Simulation summary

PBE gives AuGaC2O6 (space group R-3, rhombohedral) (remark: doubtful: it includes the strain energy of another functional's geometry) a formation energy of -1.08 eV per atom. PBEsol predicts that Mg2Ag3In3 (space group P-6m2, hexagonal) (remark: doubtful: it includes the strain energy of another functional's geometry) has a formation energy of -0.09 eV per atom. PET-MAD-S 1.6 (machine-learned potential) gives Hf3SnSe8 (space group C2/m) a formation energy of -1.11 eV per atom. PBE predicts that InGa2AlAs4 (space group Cm, monoclinic) has a formation energy of -0.33 eV per atom. r2SCAN+rVV10 gives YPb2 (space group Cmce, orthorhombic) (remark: doubtful: it includes the strain energy of another functional's geometry) a formation energy of -0.42 eV per atom. In experiments on YPb2 (phase not stated), the formation enthalpy is -111.7 kJ/mol (direct isoperibol calorimetry). PBEsol predicts that WCr2B3 (space group Amm2, orthorhombic) has a formation energy of -0.50 eV per atom. PBE gives Ba2ZrHfO6 (space group P4/mmm) a formation energy of -3.30 eV per atom. LDA gives IrPt3Si4 (space group Pm, monoclinic) (remark: doubtful: it includes the strain energy of another functional's geometry) a formation energy of -0.75 eV per atom.